Computed values

gaseous SnOBr (name: bromooxotin) was studied in ωB97X-D3(BJ), where its Sn–O separation equals 1.981 angstrom, its Sn–Br separation equals 2.487 angstrom and its θ(Br–Sn–O) equals 93 °.
Within B3LYP-D4/C-PCM, the first intermediate in the aqueous cleavage of the Sn-O bond of Sn(OH)3-OGa(OH)2(H2O) (a cluster model of an oxide of In, Ga, Zn or Sn, such as IGZO or ITO) by H3PO4 (3 further explicit waters, etchant at 1 mol/L, a path on which the metal first binds the new group; at this point: with the bond whole and a new group other than water on the metal) is found to have an internuclear distance of the scissile Sn–O bond to the leaving group of 2.107 angstrom.
Within B3LYP-D4/C-PCM, the first transition state in the aqueous cleavage of the Sn-O bond of Sn(OH)3-OIn(OH)2(H2O) (a cluster model of an oxide of In, Ga, Zn or Sn, such as IGZO or ITO) by HF (3 further explicit waters, etchant at 1 mol/L, a path on which the metal first binds the new group; at this point: Sn-F forms) is found to have an internuclear distance of the scissile Sn–O bond to the leaving group of 2.109 angstrom, an imaginary frequency magnitude of 78 1/cm, a Sn-F distance (forming bond) of 3.067 angstrom and an angle between the forming bond and the leaving-group bond of 85 °.
the first intermediate in the aqueous cleavage of the Sn-O bond of Sn(OH)3-OSi(OH)3 (a cluster model of a silicate of Sn) by HCl (3 further explicit waters, etchant at 1 mol/L, its parts already together, a path on which the metal first binds the new group; at this point: with the bond whole and a new group other than water on the metal) was studied in B3LYP-D4/C-PCM, where its internuclear distance of the scissile Sn–O bond to the leaving group equals 2.025 angstrom, its internuclear separation R(Sn–Cl) of the new bond equals 2.440 angstrom and its angle between the newly formed bond and the leaving-group bond equals 95 °.
Within B3LYP-D4/C-PCM, the aqueous species Sn(OH)3–OGa(OH)2(H2O) (reactant, before attack at the bond written as a dash) is found to have an internuclear distance of the scissile Sn–O bond to the leaving group of 1.947 angstrom.
gaseous Sn(O)H (name: hydridooxotin) was studied in ωB97X-D3(BJ), where its Sn–O separation equals 1.939 angstrom, its Sn–H separation equals 1.767 angstrom and its θ(H–Sn–O) equals 92 °.
the first transition state in the aqueous cleavage of the Sn-O bond of Sn(CH3)(OH)2-OSn(OH)2CH3 (a cluster model of a tin-oxo resist) by HF2⁻ (3 further explicit waters, etchant at 1 mol/L, a path on which the metal first binds the new group; at this point: Sn-F forms and H transfer) was studied in B3LYP-D4/C-PCM, where its internuclear distance of the scissile Sn–O bond to the leaving group equals 1.996 angstrom, its imaginary frequency magnitude equals 65 1/cm, its Sn-F distance (forming bond) equals 2.746 angstrom and its angle between the forming bond and the leaving-group bond equals 81 °.
Within B3LYP-D4/C-PCM, the first intermediate in the aqueous cleavage of the Sn-O bond of Sn(CH3)(OH)2-OSn(OH)2CH3 (a cluster model of a tin-oxo resist) by HF (3 further explicit waters, etchant at 1 mol/L, a path on which the metal first binds the new group; at this point: with the bond whole and a new group other than water on the metal) is found to have an internuclear distance of the scissile Sn–O bond to the leaving group of 1.986 angstrom, an internuclear separation R(Sn–F) of the new bond of 2.072 angstrom and an angle between the newly formed bond and the leaving-group bond of 91 °.
the first transition state in the aqueous cleavage of the Sn-O bond of Sn(CH3)(OH)2-OSn(OH)2CH3 (a cluster model of a tin-oxo resist) by HF2⁻ with NH4⁺ (3 further explicit waters, etchant at 1 mol/L, its parts already together, a path on which the metal first binds the new group; at this point: Sn-F forms) was studied in B3LYP-D4/C-PCM, where its internuclear distance of the scissile Sn–O bond to the leaving group equals 1.988 angstrom, its imaginary frequency magnitude equals 60 1/cm, its Sn-F distance (forming bond) equals 3.221 angstrom and its angle between the forming bond and the leaving-group bond equals 84 °.